Computed values

When Al3Rh3Ni2PdZn3 in Imm2 is calculated with DFT-r2SCAN (remark: doubtful: the cell and its end members may not have kept one structure), the mixing energy relative to AlRhPdZn and AlRhNiZn in the F-43m structure is 2.304 meV/atom.